| compound | symmetry | case | method | remark | result | observed |
|---|---|---|---|---|---|---|
| Al$_{3}$N$_{4}$Ti | Pm$\bar{3}$m | fixed Al$_{3}$InN$_{4}$ cell | DFT (PBEsol) | - | density of states within about 0.2 eV of the Fermi energy 0.206 states/eV per atom; electron spin polarization in an energy window around E$_{F}$ 6.09 %; largest local magnetic moment (spin contribution) 0.147 μ_B | - |
| ordered Cd$_{0.5}$Zn$_{0.5}$Se | P3m1 | -1.2% isotropic strain within the (0001) plane | DFT (PBEsol) | without LO-TO splitting | highest phonon wavenumber at q = 0 (without LO–TO splitting) 212 cm⁻¹ | - |
| ordered TaSb$_{0.5}$As$_{0.25}$P$_{0.25}$ | P$\bar{3}$m1 | - | HSE06 hybrid DFT | - | theoretical VBM–CBM gap 0.00 eV | - |
| KNbN2 | Fd-3m | - | DFT (PBEsol) | - | theoretical VBM–CBM gap 1.47 eV | - |
| N$_{2}$TaW | P$\bar{6}$m2 | -2.4% isotropic strain within the (0001) plane | DFT-LDA | - | volume 9.8 A^3/atom | - |
| NiPS$_{3}$ (nickel phosphorus trisulfide) | C2/m | +1% [100] uniaxial strain | r²SCAN+rVV10 | doubtful | m$_{e}$* 1.77 m_0 | - |
| FeLiLu$_{2}$O$_{6}$ | R$\bar{3}$ | 120-degree spiral spin configuration | r2SCAN meta-GGA | - | largest local magnetic moment (spin contribution) 2.373 μ_B; ΔE vs. the FM-start solution -8.449 meV per Fe atom | - |
| CaCl$_{6}$Si | R$\bar{3}$ | - | DFT (PBEsol) | - | m$_{e}$* 1.98 m_0 | - |
| CuBSeS | P-4 | - | PET-MAD-S 1.6 (machine-learned potential) | - | ΔE$_{f}$ -0.33 eV/atom | - |
| U2N2Te | P-3m1 | - | DFT (PBEsol) | doubtful | volumetric mass density 11.46 g cm⁻³; mean nearest-neighbour (NN) spacing 2.416 angstrom | U2N2Te ((Na0.25Bi0.75)2O2Cl type, I4/mmm): density 10.64 g/cm³ (X-ray density) |
| In$_{4}$N$_{3}$P | R3m | - | PET-OMat-S (machine-learned potential) | - | ΔE$_{f}$ 0.08 eV/atom | - |
| Cd2Zn6SeSTe6 | Cm | - | r2SCAN meta-GGA | - | m$_{e}$* 0.13 m_0 | - |
| Br$_{2}$CaClCs | Cmcm | - | PET-MAD-S 1.6 (machine-learned potential) | without LO-TO splitting | highest phonon wavenumber at q = 0 (without LO–TO splitting) 230 cm⁻¹ | - |
| ordered Al$_{0.25}$Ga$_{0.75}$As$_{0.25}$Sb$_{0.75}$ | P3m1 | +2% isotropic strain within the (0001) plane | r2SCAN meta-GGA | - | volume 28.4 A^3/atom | - |
| beta-quartz silica | - | +1.6% [0001] uniaxial strain | DFT (PBEsol) | - | energy difference ΔE with respect to the unstrained lattice 1.107 meV/atom; uniaxial stress σ (positive in tension) 1.645 GPa | - |
| GdO$_{2}$SSb | Cm | - | SevenNet-l3i5 (machine-learned potential) | - | lowest optical-branch frequency at the BZ center (negative for an imaginary mode) 51.90 cm⁻¹ | - |